| Formula | System | Method | Remark | ²⁹Si a_iso [MHz] | Anisotropic ²⁹Si hyperfine constant b (A∥ = a + 2b) [MHz] |
|---|---|---|---|---|---|
| 4H-SiC | pair made of a substitutional vanadium impurity at the silicon site and a hydrogen interstitial, 4H polytype, charge -2, spin 1, on the quasi-cubic site of Si, about Cs symmetry, nucleus: Si with 4 C at 1.84 to 1.96 Å and 1 H at 1.86 Å, 2.97 Å from the atom with the most spin | r2SCAN on HSE06 geometries | the isotropic part lacks core polarization | -15.9 | -0.68 |